According to DFT-PBEsol, MnCd$_{2}$O$_{4}$ in No. 69 (at a pressure of 7.5 GPa) has a d$_{max}$ from O to its first coordination shell of 2.147 angstrom and a volume change of -3.794 %. According to DFT-PBE, SiO$_{2}$ in No. 33 (-3% uniaxial strain parallel to [001]) has a d$_{max}$ from O to its first coordination shell of 1.626 angstrom and a mean transverse normal strain of 0.154 %. According to DFT-PBEsol, Zr$_{2}$HfO$_{6}$ in No. 71 has a d$_{max}$ from O to its first coordination shell of 2.196 angstrom. At the DFT-PBEsol level, MoZrO$_{5}$ in No. 6 ((010) biaxial strain, ε = +2%) shows a d$_{max}$ from O to its first coordination shell of 2.226 angstrom and a (010) out-of-plane strain of -0.413 %. According to DFT-PBEsol, SnSiO$_{4}$ in No. 65 ((001) biaxial strain, ε = +1.6%) has a d$_{max}$ from O to its first coordination shell of 2.308 angstrom and a (001) out-of-plane strain of -1.005 %. According to DFT-PBEsol, Os$_{4}$RbCsO$_{12}$ in No. 119 ((001) biaxial strain, ε = -2%) (remark: doubtful: the cells may differ in a second way, such as a distortion that only some of them made, so their differences needn't come from the stated change) has a d$_{max}$ from O to its first coordination shell of 1.920 angstrom. At the DFT-PBEsol level, PbSrSiGeO$_{6}$ in No. 47 shows a d$_{max}$ from O to its first coordination shell of 1.930 angstrom. According to DFT-PBEsol, monoclinic ZrO2 in P21/c (-3% biaxial strain in the (001) plane) has a d$_{max}$ from O to its first coordination shell of 2.275 angstrom and a (001) out-of-plane strain of 3.214 %.